{"formula": "ZrAl3-type Pd₃In", "sg": "No. 139", "case": "(001) biaxial strain, ε = +1%", "xc": "vdW-DF2", "remark": "doubtful: the average over energy may be far from the value at the Fermi level itself, and can even change the other way", "density of states within about 0.2 eV of the Fermi energy [states/eV per atom]": 0.342}
{"formula": "NaCu₂LaP₂", "sg": "No. 164", "xc": "vdW-DF2", "V/N [Å^3/atom]": 20.9}
{"formula": "Ti₂RuNi₂Ag₅", "sg": "No. 123", "xc": "PET-OMat-S (machine-learned potential)", "V/N [Å^3/atom]": 15.6}
{"formula": "gamma-titanium aluminide", "sg": "No. 123", "xc": "PBEsol+DMFT", "largest paramagnetic-state d-shell local moment at long times [Bohr magnetons]": 0.294, "largest equal-time local magnetic moment of any d shell [Bohr magnetons]": 1.662, "quasiparticle mass enhancement": 1.304}